{"formula": "SrCF", "sg": "C2/m", "xc": "r²SCAN", "band-gap shift per unit pressure [meV/GPa]": -81.5, "theoretical dE_g/d ln V [eV]": 4.60, "theoretical hydrostatic deformation potential of the lowest direct gap (dE/d ln V) [eV]": 3.55, "incompressibility K [GPa]": 56.4}
{"formula": "C9H13FN6O3", "sg": "P-1", "xc": "r2SCAN+rVV10", "band-gap shift per unit pressure [meV/GPa]": -20.5, "theoretical dE_g/d ln V [eV]": 0.31, "theoretical hydrostatic deformation potential of the lowest direct gap (dE/d ln V) [eV]": 0.48, "incompressibility K [GPa]": 15.3}
{"formula": "Co₂ScSnO₆", "sg": "R3", "xc": "r2SCAN+U", "band-gap shift per unit pressure [meV/GPa]": 1.9, "theoretical dE_g/d ln V [eV]": -0.34, "theoretical hydrostatic deformation potential of the lowest direct gap (dE/d ln V) [eV]": 0.19, "d(log moment)/d(log volume)": 0.91, "incompressibility K [GPa]": 184}
{"formula": "C₁₄H₃₀N₈O₄Pt", "sg": "P1̄", "xc": "r2SCAN+rVV10", "band-gap shift per unit pressure [meV/GPa]": -52.6, "theoretical dE_g/d ln V [eV]": 0.90, "theoretical hydrostatic deformation potential of the lowest direct gap (dE/d ln V) [eV]": 1.20, "incompressibility K [GPa]": 17.0}
{"formula": "CuSbF₇", "sg": "Imma", "xc": "r²SCAN", "band-gap shift per unit pressure [meV/GPa]": -5.9, "theoretical dE_g/d ln V [eV]": 0.06, "theoretical hydrostatic deformation potential of the lowest direct gap (dE/d ln V) [eV]": 0.14, "d(log moment)/d(log volume)": -0.02, "incompressibility K [GPa]": 9.3}
{"formula": "C14H14Mn2N2O16P2", "sg": "P-1", "xc": "r2SCAN+rVV10", "band-gap shift per unit pressure [meV/GPa]": -71.4, "theoretical dE_g/d ln V [eV]": 2.43, "theoretical hydrostatic deformation potential of the lowest direct gap (dE/d ln V) [eV]": 2.36, "d(log moment)/d(log volume)": 0.02, "incompressibility K [GPa]": 34.1}
{"formula": "trirutile Ta₂VO₆", "xc": "r2SCAN+U", "band-gap shift per unit pressure [meV/GPa]": -11.7, "theoretical dE_g/d ln V [eV]": 2.41, "theoretical hydrostatic deformation potential of the lowest direct gap (dE/d ln V) [eV]": 2.25, "d(log moment)/d(log volume)": 0.27, "incompressibility K [GPa]": 206}
{"formula": "Na₃MoCl₆", "sg": "P3̄1c", "xc": "r2SCAN+U+rVV10", "band-gap shift per unit pressure [meV/GPa]": 4.2, "theoretical dE_g/d ln V [eV]": -0.10, "theoretical hydrostatic deformation potential of the lowest direct gap (dE/d ln V) [eV]": -0.15, "d(log moment)/d(log volume)": 0.03, "incompressibility K [GPa]": 23.7}